Calculated properties

orthorhombic Sr2Au4Ge3As (space group C222) by HISS -> N(E) within ~0.4 eV of EF 0.306 states/eV per atom
tetragonal Ir5Sn7 (space group I4mm), Co atom occupying an Ir lattice site (9-fold site), substituted fraction x = 1/15 by DFT (PBEsol) -> N(E) within ~0.4 eV of EF 0.395 states/eV per atom
tetragonal Hf4CuGa (space group P4/mcc), neutral Cu monovacancy, simulation box of 24 atoms by rev-vdW-DF2 -> N(E) within ~0.4 eV of EF 1.030 states/eV per atom
CsCl-type ruthenium monosilicide by SCAN+rVV10 -> N(E) within ~0.4 eV of EF 0.121 states/eV per atom
hexagonal Ti5Pt3 (space group P63/mcm), neutral Pt on the Ti site (15-fold site), simulation box of 32 atoms by SOGGA -> N(E) within ~0.4 eV of EF 1.127 states/eV per atom
hexagonal trivanadium tetrasulfide (space group P63/m), O atom occupying a S lattice site (6-fold site), substituted fraction x = 1/16 by N12 -> N(E) within ~0.4 eV of EF 0.633 states/eV per atom
NbSn2S5Se (space group P1) by optB88-vdW -> N(E) within ~0.4 eV of EF 0.266 states/eV per atom
Ti4GeC2P (space group P-6m2), neutral Ti vacancy (site 2 of 2), 32-atom cell by r2SCAN meta-GGA -> N(E) within ~0.4 eV of EF 0.418 states/eV per atom